{"compound": "Cr2 Li5 O10 V3", "space_group": "P-1", "method": "Boltzmann equation in r2SCAN+U", "coherence fraction κ_C/κ_L at 300 K (r2SCAN+U, BTE) [%]": 6.16, "average phonon linewidth-to-frequency ratio at 300 K from the Boltzmann transport equation with r2SCAN+U [%]": 1.61}
{"compound": "olivine manganese(II) orthogermanate", "method": "Boltzmann equation in r2SCAN+U", "coherence fraction κ_C/κ_L at 300 K (r2SCAN+U, BTE) [%]": 12.64, "average phonon linewidth-to-frequency ratio at 300 K from the Boltzmann transport equation with r2SCAN+U [%]": 3.35}
{"compound": "Sr3Ga2P4", "space_group": "C2/c", "method": "Boltzmann equation in r2SCAN+U", "coherence fraction κ_C/κ_L at 300 K (r2SCAN+U, BTE) [%]": 7.50, "ratio of maximum to minimum directional lattice thermal conductivity at 300 K from the Boltzmann transport equation with r2SCAN+U": 1.29, "lowest directional κ_L at 300 K (r2SCAN+U, phonon BTE) [W/(m K)]": 1.98, "average phonon linewidth-to-frequency ratio at 300 K from the Boltzmann transport equation with r2SCAN+U [%]": 1.69, "κ_l,avg (300 K, phonon BTE, r2SCAN+U) [W/(m K)]": 2.33}
{"compound": "Ca6AlCr3Si6O24", "space_group": "C2/c", "method": "Boltzmann equation in r2SCAN+U", "coherence fraction κ_C/κ_L at 300 K (r2SCAN+U, BTE) [%]": 10.99, "mean fractional phonon linewidth ⟨Γ/ω⟩ at T = 300 K from r²SCAN+U [%]": 0.9}
{"compound": "Cu1 Fe2 Li3 O6", "space_group": "C2/m", "method": "Boltzmann equation in r2SCAN+U", "coherence fraction κ_C/κ_L at 300 K (r2SCAN+U, BTE) [%]": 7.35, "average phonon linewidth-to-frequency ratio at 300 K from the Boltzmann transport equation with r2SCAN+U [%]": 3.04}
{"compound": "Cu2 Mn3 O8 Zn1", "space_group": "P4332", "method": "Boltzmann equation in r2SCAN+U", "coherence fraction κ_C/κ_L at 300 K (r2SCAN+U, BTE) [%]": 11.11, "average phonon linewidth-to-frequency ratio at 300 K from the Boltzmann transport equation with r2SCAN+U [%]": 2.16}
{"compound": "3R-copper(I) gallium oxide", "method": "Boltzmann equation in r2SCAN+U", "coherence fraction κ_C/κ_L at 300 K (r2SCAN+U, BTE) [%]": 0.55, "ratio of maximum to minimum directional lattice thermal conductivity at 300 K from the Boltzmann transport equation with r2SCAN+U": 1.63, "lowest directional κ_L at 300 K (r2SCAN+U, phonon BTE) [W/(m K)]": 23.21, "average phonon linewidth-to-frequency ratio at 300 K from the Boltzmann transport equation with r2SCAN+U [%]": 1.89, "κ_l,avg (300 K, phonon BTE, r2SCAN+U) [W/(m K)]": 28.07, "average lattice thermal conductivity at 300 K for a grain size of 20 nm (r2SCAN+U) [W/(m K)]": 7.82}
{"compound": "Cu2 O7 Sr4", "space_group": "P21/c", "method": "Boltzmann equation in r2SCAN+U", "coherence fraction κ_C/κ_L at 300 K (r2SCAN+U, BTE) [%]": 10.00, "ratio of maximum to minimum directional lattice thermal conductivity at 300 K from the Boltzmann transport equation with r2SCAN+U": 1.34, "lowest directional κ_L at 300 K (r2SCAN+U, phonon BTE) [W/(m K)]": 3.31, "average phonon linewidth-to-frequency ratio at 300 K from the Boltzmann transport equation with r2SCAN+U [%]": 2.90, "κ_l,avg (300 K, phonon BTE, r2SCAN+U) [W/(m K)]": 3.77}
{"compound": "In2V2O7", "space_group": "C2/m", "method": "Boltzmann equation in r2SCAN+U", "coherence fraction κ_C/κ_L at 300 K (r2SCAN+U, BTE) [%]": 11.50, "average phonon linewidth-to-frequency ratio at 300 K from the Boltzmann transport equation with r2SCAN+U [%]": 3.71}
{"compound": "Ca2 Mo1 O6 Ta1", "space_group": "P21/m", "method": "Boltzmann equation in r2SCAN+U", "coherence fraction κ_C/κ_L at 300 K (r2SCAN+U, BTE) [%]": 9.40, "average phonon linewidth-to-frequency ratio at 300 K from the Boltzmann transport equation with r2SCAN+U [%]": 1.84}
{"compound": "TiV2O4", "space_group": "Fd-3m", "method": "Boltzmann equation in r2SCAN+U", "coherence fraction κ_C/κ_L at 300 K (r2SCAN+U, BTE) [%]": 2.00, "mean fractional phonon linewidth ⟨Γ/ω⟩ at T = 300 K from r²SCAN+U [%]": 0.7}
{"compound": "Bi2 Ni1 O6", "space_group": "P42/mnm", "method": "Boltzmann equation in r2SCAN+U", "coherence fraction κ_C/κ_L at 300 K (r2SCAN+U, BTE) [%]": 3.00, "average phonon linewidth-to-frequency ratio at 300 K from the Boltzmann transport equation with r2SCAN+U [%]": 1.30}
{"compound": "beta-copper divanadate", "method": "Boltzmann equation in r2SCAN+U", "coherence fraction κ_C/κ_L at 300 K (r2SCAN+U, BTE) [%]": 31.00, "mean fractional phonon linewidth ⟨Γ/ω⟩ at T = 300 K from r²SCAN+U [%]": 5.3}
{"compound": "spinel cobalt(II) chromite", "method": "Boltzmann equation in r2SCAN+U", "coherence fraction κ_C/κ_L at 300 K (r2SCAN+U, BTE) [%]": 1.22, "average phonon linewidth-to-frequency ratio at 300 K from the Boltzmann transport equation with r2SCAN+U [%]": 0.44}
{"compound": "Cu5MgO8", "space_group": "I-4m2", "method": "Boltzmann equation in r2SCAN+U", "coherence fraction κ_C/κ_L at 300 K (r2SCAN+U, BTE) [%]": 2.61, "average phonon linewidth-to-frequency ratio at 300 K from the Boltzmann transport equation with r2SCAN+U [%]": 1.25}
{"compound": "NiTiTeO6", "space_group": "P-31c", "method": "Boltzmann equation in r2SCAN+U", "coherence fraction κ_C/κ_L at 300 K (r2SCAN+U, BTE) [%]": 4.51, "mean fractional phonon linewidth ⟨Γ/ω⟩ at T = 300 K from r²SCAN+U [%]": 1.8}
{"compound": "manganomanganic oxide", "space_group": "I41/amd", "method": "Boltzmann equation in r2SCAN+U", "coherence fraction κ_C/κ_L at 300 K (r2SCAN+U, BTE) [%]": 3.84, "mean fractional phonon linewidth ⟨Γ/ω⟩ at T = 300 K from r²SCAN+U [%]": 1.5}
{"compound": "Ge1 Ni1 O2", "space_group": "P1", "method": "Boltzmann equation in r2SCAN+U", "coherence fraction κ_C/κ_L at 300 K (r2SCAN+U, BTE) [%]": 13.00, "average phonon linewidth-to-frequency ratio at 300 K from the Boltzmann transport equation with r2SCAN+U [%]": 5.10}
{"compound": "calcite-type magnesium carbonate", "method": "Boltzmann equation in r2SCAN+U", "coherence fraction κ_C/κ_L at 300 K (r2SCAN+U, BTE) [%]": 2.47, "ratio of maximum to minimum directional lattice thermal conductivity at 300 K from the Boltzmann transport equation with r2SCAN+U": 1.01, "lowest directional κ_L at 300 K (r2SCAN+U, phonon BTE) [W/(m K)]": 17.67, "average phonon linewidth-to-frequency ratio at 300 K from the Boltzmann transport equation with r2SCAN+U [%]": 0.95, "κ_l,avg (300 K, phonon BTE, r2SCAN+U) [W/(m K)]": 17.75, "average lattice thermal conductivity at 300 K for a grain size of 20 nm (r2SCAN+U) [W/(m K)]": 8.57, "measured": "thermal conductivity = 5.83 W/(m K) (magnesite)"}
{"compound": "Cu2 Fe2 Ge4 O13", "space_group": "P21/m", "method": "Boltzmann equation in r2SCAN+U", "coherence fraction κ_C/κ_L at 300 K (r2SCAN+U, BTE) [%]": 17.88, "average phonon linewidth-to-frequency ratio at 300 K from the Boltzmann transport equation with r2SCAN+U [%]": 2.29}
{"compound": "FeO", "space_group": "C2/c", "method": "Boltzmann equation in r2SCAN+U", "coherence fraction κ_C/κ_L at 300 K (r2SCAN+U, BTE) [%]": 3.47, "mean fractional phonon linewidth ⟨Γ/ω⟩ at T = 300 K from r²SCAN+U [%]": 3.4}
{"compound": "Cu1 Gd1 O8 W2", "space_group": "P-1", "method": "Boltzmann equation in r2SCAN+U", "coherence fraction κ_C/κ_L at 300 K (r2SCAN+U, BTE) [%]": 32.84, "average phonon linewidth-to-frequency ratio at 300 K from the Boltzmann transport equation with r2SCAN+U [%]": 5.24}
{"compound": "BaMn2O(PO4)2", "space_group": "C2", "method": "Boltzmann equation in r2SCAN+U", "coherence fraction κ_C/κ_L at 300 K (r2SCAN+U, BTE) [%]": 10.23, "average phonon linewidth-to-frequency ratio at 300 K from the Boltzmann transport equation with r2SCAN+U [%]": 2.29}
{"compound": "Ni2 O4 Zn1", "space_group": "I41/a", "method": "Boltzmann equation in r2SCAN+U", "coherence fraction κ_C/κ_L at 300 K (r2SCAN+U, BTE) [%]": 1.68, "average phonon linewidth-to-frequency ratio at 300 K from the Boltzmann transport equation with r2SCAN+U [%]": 1.05}